Calculated properties

With DFT-PBEsol, we obtain for ordered In0.2Al0.8N [I-4m2, no. 119] a static εr of 10.
With DFT-PBEsol, we obtain for CsNaOsO4 [I-4] (remark: doubtful) a static εr of 5.